{"formula": "amorphous Ga-Zn mixed oxide with a molar Ga-to-Zn ratio of 5:1", "case": "O atom (bonded to 2 Ga and 2 Zn; 2.85 Å from the defect) at an O vacancy holding one H (charge -1; as H on metal; the missing O was bonded to 3 Ga; nearest metals Ga at 1.6 Å, Ga at 2.1 Å, Ga at 2.2 Å, Zn at 3.2 Å and Ga at 3.6 Å)", "xc": "HSE06 on r2SCAN geometries", "remark": "such values missed their lab check; a learned potential made the glass; metals trap two of the electrons", "C_Q (e²qQ/h) of ¹⁷O [MHz]": 2.97}
{"formula": "In-Ga-Zn oxide (amorphous, 1:4:1 metal atomic ratio)", "case": "O atom (bonded to 2 Ga and 1 Zn; 2.47 Å from the defect) at interstitial H (charge -1; as H on metal; nearest metals Ga at 1.7 Å, Ga at 1.8 Å, Ga at 2.7 Å, Ga at 2.9 Å and Zn at 3.2 Å)", "xc": "HSE06 on r2SCAN geometries", "remark": "such values missed their lab check; a learned potential made the glass; usually not the lowest form at this charge", "C_Q (e²qQ/h) of ¹⁷O [MHz]": 5.88}
{"formula": "In-Ga-Zn oxide (amorphous, 1:3:2 metal atomic ratio)", "case": "O atom (bonded to 1 In, 1 Ga and 1 Zn; 3.77 Å from the defect) at an O vacancy with one H 2.5 Å away (charge -1; as H on metal; the missing O was bonded to 2 In, 1 Ga and 1 Zn; the metals nearest to the vacant site are In at 1.8 Å, In at 1.9 Å, Ga at 2.3 Å, Zn at 2.5 Å and Zn at 3.7 Å)", "xc": "HSE06 on r2SCAN geometries", "remark": "such values missed their lab check; a learned potential made the glass; metals trap two of the electrons, and in HSE06 such forms are almost never as stable as charge +1", "C_Q (e²qQ/h) of ¹⁷O [MHz]": 5.57}
{"formula": "amorphous In-Ga mixed oxide with a molar In-to-Ga ratio of 2:1", "case": "O atom (bonded to 3 In; to 4 In without the defect; 2.52 Å from the defect) at interstitial H (charge -1; as H on metal; nearest metals Ga at 1.6 Å, In at 2.5 Å, In at 2.8 Å, In at 3.0 Å and Ga at 3.2 Å)", "xc": "LAK on r2SCAN geometries", "remark": "such values missed their lab check; a learned potential made the glass; usually not the lowest form at this charge", "C_Q (e²qQ/h) of ¹⁷O [MHz]": 2.53}
{"formula": "amorphous In-Zn oxide (In:Zn = 5:1)", "case": "O atom (bonded to 4 In; 3.60 Å from the defect) at an O vacancy (charge 0; the missing O was bonded to 3 In; nearest metals In at 1.5 Å, In at 1.9 Å, In at 2.7 Å, In at 2.8 Å and Zn at 2.9 Å)", "xc": "DFT (r2SCAN)", "remark": "such values missed their lab check; a learned potential made the glass", "C_Q (e²qQ/h) of ¹⁷O [MHz]": 2.05, "quadrupole asymmetry parameter η": 0.79}
{"formula": "In-Ga-Zn oxide (amorphous, 4:1:1 metal atomic ratio)", "case": "O atom (bonded to 2 In, 1 Ga and 1 Zn; 2.79 Å from the defect) at interstitial H (charge -1; as H on metal; nearest metals In at 1.8 Å, Zn at 2.0 Å, In at 2.6 Å, Ga at 3.0 Å and Ga at 3.2 Å)", "xc": "HSE06 on r2SCAN geometries", "remark": "such values missed their lab check; a learned potential made the glass; usually not the lowest form at this charge", "C_Q (e²qQ/h) of ¹⁷O [MHz]": -1.79}
{"formula": "glassy Ga2O3", "case": "O atom (bonded to 3 Ga at 1.86 to 1.90 Å) (the 4th highest in coupling of 4 such), pristine, quenched model 7", "xc": "DFT (r2SCAN)", "remark": "such values missed their lab check; a learned potential made the glass", "C_Q (e²qQ/h) of ¹⁷O [MHz]": 5.36, "quadrupole asymmetry parameter η": 0.40}
{"formula": "amorphous Ga-Zn mixed oxide with a molar Ga-to-Zn ratio of 1:2", "case": "O atom (bonded to 4 Zn; 2.78 Å from the defect) at an O vacancy with one H 3.9 Å away (charge -1; as H on metal; the missing O was bonded to 1 Ga and 3 Zn; the metals nearest to the vacant site are Zn at 1.5 Å, Zn at 1.6 Å, Zn at 1.8 Å, Zn at 2.0 Å and Zn at 3.3 Å)", "xc": "HSE06 on r2SCAN geometries", "remark": "such values missed their lab check; a learned potential made the glass; metals trap two of the electrons, and in HSE06 such forms are almost never as stable as charge +1", "C_Q (e²qQ/h) of ¹⁷O [MHz]": 3.22}